Calculated properties

Formula & Space group & Case & Theory & Remark & Result \\
\hline
gas-phase oxygen transfer Ir(EtCp)(CO) + N2O → IrO(EtCp)(CO) + N2 & - & - & transition-state theory with Eckart tunneling on ωB97M-V//ωB97X-D3(BJ) & this method missed its lab check on rates; needs a change of spin, so may be far slower; another path, which needs no crossing of spins, may set the rate; overstated, as the saddle lies below the reactants; strong spin-orbit coupling is left out; a far lower saddle may exist & log10 of the HPL rate coefficient (cm³ molecule⁻¹ s⁻¹) on the singlet PES at 100 °C -12.4; log10 of the HPL rate coefficient (cm³ molecule⁻¹ s⁻¹) on the singlet PES at 200 °C -13.0; log10 of the HPL rate coefficient (cm³ molecule⁻¹ s⁻¹) on the singlet PES at 300 °C -13.3; log10 of the HPL rate coefficient (cm³ molecule⁻¹ s⁻¹) on the singlet PES at 400 °C -13.6 \\
Br-adsorbed GaAs(110) (θ = 3.0 Br/nm², initially adsorbate-free surface) & - & periodic surface cell, 1.35 nm² in area & HSE06//r2SCAN+rVV10 & a rebuilt layer, which a real surface needn't reach; r2SCAN+rVV10 missed its lab check on level shifts & vacuum level shift relative to the unmodified surface, referenced to the electrostatic potential deep in the slab 0.81 eV \\
reaction Ru(MeCp)2* → Ru(cyclo[C(CH2)CHCHCHCH])(MeCp)* + H* on Ru(0001) precovered with 7.5 O per nm² & - & slab area 1.59 × 10⁻¹⁴ cm² per cell & optB88-vdW//rev-vdW-DF2 & the same calculation in rev-vdW-DF2 missed its lab check on clean surfaces' barriers; the barrier may be too high, as the path starts above the reactants' lowest state & E$_{a}$ from the adsorbed reactant 0.99 eV; ΔE$_{TS}$ relative to the clean surface (gas-phase reference for both) 0.29 eV \\
HfSiO4 & I41/amd & Al on Si's site next to Ti on Hf's site, charge +1, spin 1, about C1 symmetry, nucleus: Al with 4 O at 1.69 to 1.80 Å, part of the defect, 1.8 Å from the atom with the most spin & r2SCAN on HSE06 geometries & - & e²qQ/h of ²⁷Al -13.0 MHz; atomic spin population (Voronoi partitioning) -0.011 electrons \\
bare InAs(110) & - & etch step *AsH2 + *AsH → *As + AsH3(g) (AsH3 forming from AsH2 and a neighbouring AsH; once the site has reacted with 3 HCl), 1.57 nm² cell & r2SCAN+rVV10 & the reference surface relaxed to a lower form; the saddle covers only a later part of the step & Bader charge of the reacting H at the TS 0.04 e \\
monoclinic BiSbTe$_{3}$ & #10 & Mo interstitial defect, alloy with an ordered atomic arrangement & r2SCAN+rVV10 & - & QTAIM charge of the Mo atom with the defect in the +3 charge state 0.89 e; QTAIM charge of the Mo atom with the defect in the +1 charge state 0.69 e; QTAIM charge of the Mo atom with the defect in the 0 charge state 0.60 e \\
clean In$_{2}$O$_{3}$(111) (bixbyite, space group Ia-3) & - & Si atom (in Cl3Si; bonded to 3 Cl, and to O of the surface) of reacted SiCl4 (split into Cl3Si (on O) and Cl (on In)), at a coverage of 0.56/nm² & HSE06 ΔSCF on r2SCAN+rVV10 geometries & its lab check passed, but had no case like this; other products may be lower & Si 2p3/2 binding energy (referenced to the vacuum level of the adsorbate-free surface, calibrated to one measured line) 108.90 eV \\
deposition of TiSi$_{2}$(s) from TiCl$_{4}$(g) and 2 SiH$_{3}$CH$_{3}$(g), releasing 2 CH$_{4}$(g) and 4 HCl(g) & - & - & CCSD(T) with measured sublimation enthalpies and rev-vdW-DF2's formation energy of the solid & - & heat of reaction at 298 K (ΔH) 1.57 eV \\
N,F-codoped polar orthorhombic ZrO$_{2}$ (Pca2_1) with N on 1.56% and F on 1.56% of the anion sites & - & stress: 0, cell: Zr$_{32}$O$_{62}$NF, polarization switching: homogeneous, path: via tetragonal & HSE06 on r2SCAN+rVV10 geometries & not checked against measurements & ΔE$_{sw}$ (switching barrier) 42.7 meV per formula unit \\
dissociation of adsorbed N$_{2}$H$_{4}$ into 2 adsorbed NH$_{2}$ on Mo(321) at a F precoverage of 10.8 nm⁻² & - & slab area 1.11 × 10⁻¹⁴ cm² per cell & harmonic transition-state theory on r2SCAN+rVV10//rev-vdW-DF2 & the same calculation in rev-vdW-DF2 missed its lab check on clean surfaces' barriers; any barrier to entering the layer is left out & log10(s$_{r}$) at 300 °C, with s$_{r}$ the reactive sticking coefficient without blocking by the layer 0.0 \\
gas-phase dissociative electron attachment e⁻ + SbMe2(OSiMe3) → SbMe(OSiMe3)⁻ + CH3 & - & - & B2GP-PLYP-D3(BJ)//ωB97X-D3(BJ) & not checked against measurements & thermochemical threshold at 0 K 1.39 eV \\
Si(111) whose top-layer Si atoms each carry one Cl & - & etch step (*Si)2SiCl2 → the surface without it + SiCl2(g) (SiCl2 leaving; once the site has reacted with 1 Cl2), periodic surface cell, 1.15 nm² in area & r2SCAN+rVV10 & this method missed its lab check on barriers; a structure isn't fully relaxed; an adsorbed atom starts beneath the surface; includes the strain of a crowded layer; its electronic state is in doubt & ΔE‡ 1.02 eV \\